Simulation summary

Q: What does r2SCAN-L give for AgGeSb (P6₃mc, no. 186) (remark: doubtful)?
A: The electronic DOS in a window of about ±0.2 eV centered on the Fermi energy is 0.412 states/eV per atom.